First-principles data

Si: silicon with 3 B added and 4 Si removed, in charge state −2, structure 8db2bb; DFT-r2SCAN; total energy change from the initial state -0.26 eV